Calculated properties

NaAgSnCl4 (No. 74) / r2SCAN+rVV10 / electrons per atom (filled shells, Ag 4d): 9.9 / band centre from the valence band top (filled shells, Ag 4d): -2.00 eV / electrons per atom (filled shells, Sn 5s): 2.0 / band centre from the valence band top (filled shells, Sn 5s): -4.65 eV / electrons per atom (filled shells, Sn 5p): 1.3 / electrons per atom (filled shells, Cl 3p): 5.6